TaNb3 intermetallic [Fm-3m, No. 225]; r2SCAN; DOS within ~0.4 eV of EF 1.332 states/eV per atom
WTiCN [P3m1, No. 156]; PBEsol; DOS within ~0.4 eV of EF 0.455 states/eV per atom; spin polarization ratio near the Fermi energy -2.21 %; highest spin magnetic moment among all atomic sites 0.256 μB
NbWS4 [P-6m2]; PBE+D3(BJ); DOS within ~0.4 eV of EF 0.362 states/eV per atom
platinum nickel silicide (PtNi3Si8) [P4/mmm, No. 123]; revPBE; DOS within ~0.4 eV of EF 0.296 states/eV per atom